Simulation summary

Sr5Ge2N6 (C2/m), (11-1) surface
functional: r²SCAN
IP: 2.69 eV

LiCu3S8 (R-3, No. 148)
functional: r²SCAN
net spin moment: 0.00 Bohr magnetons per atom

DyS2 (P21/c)
functional: r²SCAN+rVV10
bulk elastic modulus: 92 GPa

SmAc3Be4O10 (P1), (-111) surface
functional: r²SCAN
γ_surf: 1.18 J m⁻²